formula & symmetry & system & method & remark & result \\
\hline
potassium lithium gallium arsenide K$_2$LiGaAs$_2$ & Cmce & (010)-oriented surface & r2SCAN meta-GGA & - & surface energy γ 0.15 J/m² \\
zinc-blende Ge$_{0.5}$Si$_{0.5}$ & - & temperature: 300, mass of: Si, mass: 72.6 & Boltzmann equation in r2SCAN, with Si's mass set to 72.6 & - & directionally averaged κ$_L$ at 300 K from the r2SCAN phonon BTE with one element's mass altered 79.25 W/(m K); lattice thermal conductivity along the most conductive direction at 300 K (BTE, r2SCAN, atomic mass of one element changed) 79.25 W/(m K); κ$_{lat}$ along the lowest-conductivity axis (T = 300 K, BTE, r²SCAN, mass of one atomic species changed) 79.25 W/(m K); r2SCAN-BTE phonon thermal conductivity anisotropy factor (highest/lowest direction) at 300 K after changing the atomic mass of one element 1.00; direction-averaged κ$_L$ at 300 K without isotope scattering (r2SCAN phonon BTE, modified atomic mass for one element) 88.16 W/(m K); mean relative phonon linewidth at 300 K (BTE, r2SCAN, one element's mass changed) 0.30 % \\
Hf$_3$Cu$_4$Ga$_4$ intermetallic & Immm & - & r2SCAN meta-GGA & - & heat of formation -0.41 eV atom⁻¹ \\
Ti2SnSi3 & C2221 & - & r2SCAN meta-GGA & - & inverse absorption coefficient α⁻¹ at 30.4 nm from time-dependent density functional theory 19.3 nm; inverse absorption coefficient α⁻¹ at 58.4 nm from time-dependent density functional theory 64.1 nm; TDDFT reflectance at 30.4 nm 0.39 %; TDDFT reflectance at 58.4 nm 6.2 % \\
Ti2SbP & P63/mmc & - & the Boltzmann equation for a metal (on r2SCAN's electron-phonon coupling, with PBEsol's spin-orbit correction) & - & electron MFP at 300 K 11.3 nm; ρ$_{ph}$(300 K) 34.81 μΩ·cm; r2SCAN resistivity of a square wire of width 8 nm at 300 K, including any spin-orbit correction 76.5 μΩ·cm; electron Drude lifetime τ$_D$ at T = 300 K from r2SCAN, with spin–orbit correction if any 30.2 fs; resistivity anisotropy ρ$_{max}$/ρ$_{min}$ (r2SCAN, with any spin-orbit correction) 1.08; r2SCAN electron-phonon resistivity at 300 K in the lowest-resistivity direction, including any SOC correction 33.00 μΩ·cm \\
Li$_2$CuGa intermetallic & F-43m & - & phonons alone in r2SCAN, at 300 K & - & electron mean free path λ at 300 K (r2SCAN) 12.0 nm \\
RuZn intermetallic & P-6m2 & - & r2SCAN, from the Fermi surface & - & mean plasma energy ħω_p 6.70 eV \\
samarium thulium oxide SmTmO$_3$ & Pnma & - & PBE0 & without LO-TO splitting & highest phonon wavenumber at q = 0 (without LO–TO splitting) 652 cm-1 \\
Y$_5$S$_4$Br & I4/m & - & r2SCAN meta-GGA & - & mass per unit volume 4.97 g/cm3; decomposition energy ΔE$_d$ (compound minus competing phases) 120 meV atom⁻¹; E$_{coh}$ 5.37 eV atom⁻¹; DOS at the Fermi level 0.48 per eV per atom \\
MnPt5 & P4/mmm & - & r2SCAN meta-GGA & - & shear modulus μ 85 GPa; Young's modulus 228 GPa \\
lanthanum bismuth oxide La$_4$Bi$_2$O$_9$ & P1 & - & r2SCAN's bands fitted to HSE06's (with spin-orbit coupling) & - & band-gap energy of the bands employed, from HSE06 with spin-orbit coupling (SOC) 3.52 eV \\
GaHf3N2 & P63/mmc & - & r2SCAN meta-GGA & - & heat of formation -1.43 eV atom⁻¹ \\